Simulation summary

crystal  system  theory  remark  vertical photoionisation energy for electron release from charge state -3 [eV]  vertical luminescence energy for valence-band hole capture, initial defect charge -3 [eV]
α-quartz silica  pair made of C substituting for Si and an O vacancy defect, net spin moment: 0 μB for charge -2, 1 μB for charge -3, metastable defect configuration for charge -2  HISS  it has rearranged away from the named sites; an unsure charge correction; such values missed their lab check  3.42  5.55